Calculated properties

MgCu2In2S5 (space group Cm, #8), +4.5% biaxial strain in the (010) plane, other dimensions held
functional: PET-OMAD-S+D3(BJ) (machine-learned potential)
lowest zone-center optical phonon frequency (negative if imaginary): 48.20 cm⁻¹

Rh3CuNi4 (space group P4/mmm, #123), on the lattice of Rh3CuAl4
functional: r2SCAN
lowest zone-center optical phonon frequency (negative if imaginary): 82.51 cm⁻¹